Simulation summary

Task: estimate the MACE-MPA-0 (machine-learned potential) result for Zr2GaBiTe2 (space group P-4m2).
Answer: volume per atom 24 A^3/atom

Q: What does r²SCAN give for Na5LiS6 (space group Amm2) (+0.8% equibiaxial strain in (010))?
A: The calculated energy gap is 1.0 eV.